Calculations on Ag1 Br3 Zn1 (C2/m, monoclinic) with r²SCAN+rVV10 yield a zz component of the Ag electric-field-gradient tensor in its principal axis system of 7.02 ×10²¹ V/m², a quadrupole asymmetry parameter for silver of 0.10, a zz component of the Zn electric-field-gradient tensor in its principal axis system of -1.22 ×10²¹ V/m², a quadrupole asymmetry parameter for zinc of 0.97, a size of the Zn NMR quadrupolar coupling CQ of 3.61 MHz and a highest nuclear quadrupole resonance frequency of zinc of 0.959 MHz. Calculations on Ir6 Mo1 Rh1 (P-6m2, hexagonal) with r²SCAN yield a (ρλ)_max (worst transport axis) of 8.15 ×10⁻¹⁶ Ω m². Calculations on Ba1 Mn1 O2 Se1 (Cmcm, orthorhombic) with r²SCAN yield a calculated VBM–CBM gap of 0.71 eV. Calculations on Ti4ZnC2Bi (P-6m2) with r²SCAN yield an ε1 at 633 nm of -1.2 and an ε2 at 633 nm of 17. With r²SCAN+rVV10, we obtain for C9H8BrIOSe (P21, monoclinic) a size of the Br NMR quadrupolar coupling CQ of 543 MHz and a highest nuclear quadrupole resonance frequency of bromine of 272 MHz. With HSE, we obtain for Bi6 Mg1 O15 P2 (C2, monoclinic) a calculated Eg^dir of 4.20 eV, a calculated Eg (with SOC) of 3.81 eV and a calculated smallest same-k valence-to-conduction gap with SOC of 3.81 eV. Calculations on Ga1 In4 Pt1 (I41/amd, tetragonal) with r²SCAN yield a plasma frequency ωp of 6.02 eV, a root-mean-square Fermi velocity of 10.1 ×10⁵ m/s and a resistivity–mean free path product (ρλ) of 14.6 ×10⁻¹⁶ Ω m². With r²SCAN, we obtain for Ag2 As1 O6 V1 (P-1, triclinic) a calculated VBM–CBM gap of 1.70 eV.